First-principles data

compound; space group; system; experimental value; theory; remark; result
SrBiMn2O6; I4mm; -; -; r²SCAN, with independent particles; -; "extinction coefficient k of the film at 365 nm 0.32; Re(ñ) of the film at 365 nm 2.81"
Gd2O4Sr; No. 62; -; -; r2SCAN; without LO-TO splitting; ω_max(Γ) 601 1/cm
B11 CuTi; -; -; -; phonons alone in r²SCAN, at 300 K; -; mean free path of conduction electrons at 300 K with the r2SCAN meta-GGA 6.4 nm
PSe2Zr2; No. 166; -; -; Meep, on r²SCAN+rVV10; -; "wire-grid PER at 365 nm 26.9 dB; wire grid polarizer transmission (365 nm) 66 %"
delafossite CuFeO2; No. 166; gap: own, wavelength: 248, period: 100, width: 30, height: 150; -; Meep, on r²SCAN+U; -; "wire-grid PER at 248 nm 30.8 dB; wire grid polarizer transmission (248 nm) 44 %"
As2Ga2Sr; No. 10; -; -; r2SCAN; -; K_0 57 GPa
AlO4Sb; No. 65; -; -; r2SCAN; -; "BTE-calculated LTC along the a axis at 300 K using r2SCAN 47.62 W/mK; component of the lattice thermal conductivity tensor along b at 300 K (DFT-r2SCAN, BTE) 28.56 W/mK; phonon thermal conductivity along the c axis at 300 K from r2SCAN Boltzmann transport calculations 57.97 W/mK; phonon mean free path at 50% cumulative lattice thermal conductivity at 300 K (BTE, r2SCAN) 72.6 nm; mean κ_lat at 300 K with no phonon–isotope scattering (r2SCAN phonon BTE) 45.19 W/mK; 4-phonon to total scattering rate ratio for heat-carrying modes (phonon BTE, r2SCAN, 300 K) 2.5 %"
AsBiCd2O6; No. 36; -; -; r2SCAN; -; atomic volume 14.2 Å³ per atom
AgSbSe2; No. 166; -; density 6.6 g/cm³ (rhombohedral); r²SCAN+rVV10; -; "calculated density 6.87 g/cm^3; decomposition energy ΔE_d (compound minus competing phases) 11 meV atom⁻¹; cohesive energy (E_coh) 3.06 eV/atom; total DOS at the Fermi energy 0.01 per eV per atom"
Er3GaS6; No. 36; -; -; r²SCAN+rVV10; -; formation energy from the elements -2.03 eV/atom
BiCuMg30O32; P4/mmm; -; -; HSE06; -; formation energy from the elements -2.61 eV/atom
Ag2CdGeSe4; No. 33; -; -; r2SCAN; -; K_0 50 GPa
BeHg2Te3; No. 36; -; -; r²SCAN+rVV10; -; "BTE-calculated LTC along the a axis at 300 K using r2SCAN 0.64 W/mK; component of the lattice thermal conductivity tensor along b at 300 K (DFT-r2SCAN, BTE) 0.73 W/mK; phonon thermal conductivity along the c axis at 300 K from r2SCAN Boltzmann transport calculations 0.78 W/mK; phonon mean free path at 50% cumulative lattice thermal conductivity at 300 K (BTE, r2SCAN) 58.1 nm; mean κ_lat at 300 K with no phonon–isotope scattering (r2SCAN phonon BTE) 0.72 W/mK; 4-phonon to total scattering rate ratio for heat-carrying modes (phonon BTE, r2SCAN, 300 K) 31.0 %"
AsSe2Te; No. 1; -; -; HSE06 with spin-orbit coupling where it matters; -; average electron effective mass 0.32 mₑ
MgNd2Ni2; No. 127; -; -; r2SCAN; -; "unscreened plasma frequency ω_p from the r²SCAN functional 3.29 eV; ρ(300 K) for 8 nm × 8 nm wire from r2SCAN 59.6 μΩ cm; phonon-limited resistivity at 77 K from the Ziman formula (r2SCAN) 10.74 μΩ cm; Drude mean free time of electrons at 300 K from the r2SCAN functional 8.4 fs; temperature coefficient of resistivity (TCR) due to electron-phonon scattering at 300 K, calculated with r2SCAN 0.347 % per K; ratio of the resistivity along the least conductive direction to that along the most conductive 1.26"
Al4C3(21-30) slab; No. 186; -; -; r2SCAN; -; surface energy 1.93 J/m^2
InMgTb; No. 189; -; -; Meep, on r²SCAN; -; "wire-grid PER at 193 nm 9.9 dB; wire grid polarizer transmission (193 nm) 27 %"
Dy2O2Pb; No. 139; -; -; r2SCAN; -; "shear elastic modulus 35 GPa; E 89 GPa"
CoO2; No. 12; -; -; Boltzmann equation in r²SCAN+U; without scattering by spins; "κ_lat anisotropy (most conductive over least conductive direction) at T = 300 K calculated with r2SCAN+U 4.48; lattice thermal conductivity along the least conductive direction at 300 K (r2SCAN+U) 26.13 W/mK; directionally averaged κ_L at 300 K (BTE, r2SCAN+U) 58.44 W/mK"
Cs2MnTe2; Ibam; (100) surface; -; r2SCAN; -; surface energy 0.17 J/m^2
Mg3ZnGa3; C2/m; -; -; r2SCAN; -; atomic volume 18.9 Å³ per atom
Li4O8Sn3; No. 166; temperature: 300; -; Boltzmann equation in PET-MAD, on a structure that the potential relaxed and DFT didn't; -; average phonon broadening relative to mode frequency at 300 K from the BTE with a machine-learning force field 19.43 %
Ga2SSi; No. 115; -; -; r²SCAN+rVV10; -; net magnetization 0.00 μB per atom
AuCuMgSiTe4; No. 82; -; -; r²SCAN+rVV10; -; "BTE-calculated LTC along the a axis at 300 K using r2SCAN 0.63 W/mK; component of the lattice thermal conductivity tensor along b at 300 K (DFT-r2SCAN, BTE) 0.63 W/mK; phonon thermal conductivity along the c axis at 300 K from r2SCAN Boltzmann transport calculations 0.35 W/mK; phonon mean free path at 50% cumulative lattice thermal conductivity at 300 K (BTE, r2SCAN) 4.2 nm; mean κ_lat at 300 K with no phonon–isotope scattering (r2SCAN phonon BTE) 0.56 W/mK; 4-phonon to total scattering rate ratio for heat-carrying modes (phonon BTE, r2SCAN, 300 K) 23.8 %"
CoOs3; I4/mmm; -; -; r2SCAN; the magnetic order is undecided; net magnetization 0.00 μB per atom
C3H8ON2F; No. 1; -; -; the Bethe-Salpeter equation (on r²SCAN's bands, from G0W0's gap); -; theoretical optical gap (first bright exciton, based on the G₀W₀ band gap) 7.29 eV
Fe5Ni4; No. 139; -; -; phonons alone in PBEsol, with the spins held in order, at 300 K; -; "electron MFP for e-ph scattering ℓ_e-ph(300 K) 52.7 nm; electron-phonon resistivity ρ_e-ph at T = 300 K 3.08 μΩ cm"
AlRuO4; P21/c; -; -; HSE06; -; theoretical band-gap energy 1.76 eV
Hf4AlC2; Cmcm; -; -; r²SCAN, from the optical spectrum; -; Drude plasma energy ħω_p 3.61 eV
Mn8Rh(110) slab; No. 139; -; -; r2SCAN; -; surface energy 1.62 J/m^2
LaCoSi3; I4mm; -; -; r2SCAN; -; "unscreened plasma frequency ω_p from the r²SCAN functional 3.84 eV; ρ(300 K) for 8 nm × 8 nm wire from r2SCAN 44.0 μΩ cm; Ziman resistivity ρ_e-ph at T = 77 K 2.77 μΩ cm; Drude mean free time of electrons at 300 K from the r2SCAN functional 12.0 fs; temperature coefficient of resistivity (TCR) due to electron-phonon scattering at 300 K, calculated with r2SCAN 0.398 % per K; ρ_max/ρ_min over crystal directions in r2SCAN 1.22"
In3Li8; No. 166; -; -; r²SCAN+rVV10, from the optical spectrum; -; Drude plasma energy ħω_p 5.91 eV